DFT results

At the r²SCAN level, hexagonal Ca2Au3Zn6 in P-62m shows an ε_2 at 3 eV excluding the intraband (Drude) term of 5.7 and an ε_2 at 5 eV excluding the intraband (Drude) term of 4.2. According to r2SCAN+rVV10, monoclinic Rb3PCl6 in P21/c has a computed lowest direct bandgap of 3.37 eV. According to r²SCAN, monoclinic Ba2BiV3O11 in P21/c has a computed lowest direct bandgap including spin-orbit interaction of 3.29 eV. According to r2SCAN+rVV10, monoclinic Fr3GaO3 in C2/m has an effective mass of electrons of 0.26 m₀. At the r²SCAN level, Zr4Au2In5 in P2/m shows a real permittivity ε′ at 633 nm of 1.6 and an imaginary part of the dielectric function at 633 nm of 22. According to r²SCAN, orthorhombic Ca3Zn2Ge3 in Cmcm has a V_zz(Zn) of -1.83 ×10²¹ V/m², an asymmetry parameter of the electric field gradient at Zn of 0.02, an abs(C_Q) for Zn of 5.39 MHz and a highest-frequency Zn NQR line of 1.62 MHz. At the r2SCAN+U level, monoclinic LiInWF6 in C2/c shows a magnetization of 0.16 T. According to r²SCAN, orthorhombic Mn2FeGa3 in Cmce has a stiffness coefficient c11 of 175 GPa, a stiffness coefficient c12 of 74.8 GPa, a stiffness coefficient c13 of 73.8 GPa, a stiffness coefficient c22 of 183 GPa, a stiffness coefficient c23 of 90.7 GPa and a stiffness coefficient c33 of 185 GPa. According to r²SCAN, monoclinic GdY3(PO4)4 in Cm has a Bader partial charge averaged over Gd sites of 2.28 e, a Bader partial charge averaged over Y sites of 2.35 e, a Bader partial charge averaged over P sites of 3.88 e and a Bader partial charge averaged over O sites of -1.55 e. At the r²SCAN level, tetragonal Rh4Zn3Ga in P4/mmm shows a Ga 4p PDOS per atom integrated over occupied states of 2.4 and a centroid of the occupied Ga 4p PDOS (E_F = 0) of -3.88 eV. According to r²SCAN, Ba3Ga2GeSi in Imm2 has a plasma frequency of 2.17 eV, a root-mean-square Fermi velocity of 4.07 ×10⁵ m/s, a ρλ of 43.7 ×10⁻¹⁶ Ω m², a ħω_p,min of 0.73 eV, a ħω_p (max) of 3.03 eV and a ρλ product along the best axis of 23.7 ×10⁻¹⁶ Ω m². According to r²SCAN, monoclinic Ni3Cu4Au2 in C2/m has a density of states at the Fermi level of 0.53 per eV per atom.